Computed values

formula	symmetry	functional	remark	result
KNaP$_{3}$	Fmmm	DFT-HSE06	-	computed energy band gap 1.0 eV
Sr$_{4}$MnTi$_{3}$O$_{12}$	Im-3m	r²SCAN+U	-	rate of change of the band gap with pressure 38.3 meV/GPa; computed dE_g/d ln V -7.22 eV; slope of ln(magnetic moment) vs. ln(volume) 0.48; bulk modulus B 189 GPa
C$_{36}$H$_{34}$O$_{4}$	P-1	r²SCAN+rVV10 shifted to the HSE06 gap	-	static refractive index n(0) 2.09; electronic contribution to the dielectric constant 4.38; long-wavelength birefringence 1.044; lowest photon energy with direct absorption coefficient α$_{dir}$ ≥ 1 μm⁻¹ 2.17 eV; computed optical absorption onset relative to E$_{g}$ 0.12 eV; lowest photon energy with direct absorption coefficient α$_{dir}$ ≥ 10 μm⁻¹ 2.17 eV
Cs4HF3	Pm-3m	r²SCAN+rVV10 shifted to the HSE06 gap	-	lowest photon energy with direct absorption coefficient α$_{dir}$ ≥ 10 μm⁻¹ 5.19 eV; optical absorption coefficient for vertical transitions at a wavelength of 589 nm 0.00 per μm; η$_{max}$ of an ideal 0.5 μm thick solar cell (direct transitions only) 0.1 %
C$_{7}$H$_{5}$O$_{2}$Cl	P-1	r²SCAN+rVV10	-	shortest H–O distance 1.02 Å; shortest C–H distance 1.08 Å; shortest C–O distance 1.24 Å; minimum C–C interatomic distance 1.38 Å; shortest C–Cl distance 1.74 Å
CoRh$_{8}$	I4/mmm	DFT-r2SCAN	-	net magnetic moment μ 0.0 μ_B/atom
La$_{6}$Co$_{2}$Ir	P-31m	r²SCAN+rVV10	-	resistivity × MFP, worst axis 19.2 ×10⁻¹⁶ Ω m²; current spin polarization 1 %
Ti$_{2}$Ni$_{2}$In	P4/mbm	DFT-r2SCAN	-	occupation n_5p per In atom 2.7; occupied In 5p band center relative to the Fermi level -3.26 eV
La$_{3}$Rh$_{2}$PdSn$_{3}$	P-62m	DFT-r2SCAN	-	avg. Im ε$_{inter}$ for λ from 800 to 2500 nm 21
C$_{5}$H$_{4}$N$_{2}$O$_{3}$S$_{2}$	P-1	r²SCAN+rVV10	-	m$_{h}$ at 2° to [100] 0.93 m₀; hole effective mass m$_{h}$* at 10° from [001] 2.3 m₀; hole effective mass perpendicular to the ac plane 22 m₀
Rb$_{2}$HgNiF$_{6}$	Fm-3m	r²SCAN+U	-	Bader volume averaged over Rb sites 24.0 Å³; Bader volume averaged over Hg sites 17.2 Å³; Bader volume averaged over Ni sites 8.6 Å³; Bader volume averaged over F sites 14.1 Å³
Ca$_{11}$Si$_{9}$As$_{16}$	P1	DFT-r2SCAN	-	shortest Si–As distance 2.31 Å; minimum Si–Si interatomic distance 2.32 Å; shortest Ca–As distance 2.92 Å
Sc$_{3}$ZrSn$_{2}$N$_{2}$	P3m1	DFT-r2SCAN	-	occupation n_5p per Sn atom 2.9; occupied Sn 5p band center relative to the Fermi level -3.04 eV; occupation n_2p per N atom 4.2; occupied N 2p band center relative to the Fermi level -4.53 eV
KMgNiIO$_{6}$	P312	DFT-r2SCAN	-	N$_{V}$ (300 K) 7.8e+20 cm⁻³; energy separation to the next valence band of the same spin 0.00 eV; absolute VBM↑–VBM↓ separation 0.06 eV
TaFe$_{4}$Ni$_{15}$	P4/mmm	DFT-r2SCAN	-	net magnetic moment μ 0.0 μ_B/atom
TaPd$_{4}$In	C2/m	DFT-r2SCAN	-	absorption cross section per unit volume of a small sphere in water from 400 to 700 nm 13 μm²/μm³; absorption cross section per unit volume of a small sphere in water from 700 to 1350 nm 5.5 μm²/μm³
C$_{12}$H$_{12}$BIN$_{2}$O$_{3}$	P-1	r²SCAN+rVV10	-	minimum C–C interatomic distance 1.39 Å; shortest C–I distance 2.11 Å
Nb$_{2}$Pd	P4/nmm	DFT-r2SCAN	-	spectral width of the hyperbolic regime 0.00 eV; avg. Im ε$_{inter}$ for λ from 800 to 2500 nm 46
V$_{5}$Ru$_{6}$Ir	Immm	DFT-r2SCAN	-	occupation n_3d per V atom 3.8; occupied V 3d band center relative to the Fermi level -2.68 eV; occupation n_4d per Ru atom 7.3; occupied Ru 4d band center relative to the Fermi level -3.24 eV; occupation n_5d per Ir atom 7.8; occupied Ir 5d band center relative to the Fermi level -3.81 eV
NiB$_{12}$H$_{12}$	C2/c	r²SCAN+rVV10	elastically unstable	elastic constant C$_{46}$ -4.2 GPa
Cu$_{2}$PS$_{5}$	P1	r²SCAN+rVV10 shifted to the HSE06 gap	-	computed optical absorption onset relative to E$_{g}$ 0.11 eV; lowest photon energy with direct absorption coefficient α$_{dir}$ ≥ 10 μm⁻¹ 1.16 eV; η$_{max}$ of an ideal 0.5 μm thick solar cell (direct transitions only) 29.3 %
Na$_{3}$Pm$_{2}$AcSe$_{6}$	C2/m	r²SCAN+rVV10	-	cell volume per atom 28 Å^3/atom
BaNbV$_{2}$O$_{8}$	P-3m1	r²SCAN+U	-	EFG V$_{zz}$ (Ba) -13.3 ×10²¹ V/m²; asymmetry parameter η of the Ba EFG tensor 0.00; magnitude of the Ba quadrupole coupling constant 76.0 MHz; highest pure quadrupole resonance frequency of barium 38.0 MHz; EFG V$_{zz}$ (Nb) -1.23 ×10²¹ V/m²; asymmetry parameter η of the Nb EFG tensor 0.00
LaTiO$_{2}$N	P2$_{1}$	DFT-r2SCAN	-	Bader volume averaged over La sites 17.7 Å³; Bader volume averaged over Ti sites 7.0 Å³; Bader volume averaged over O sites 12.1 Å³; Bader volume averaged over N sites 12.8 Å³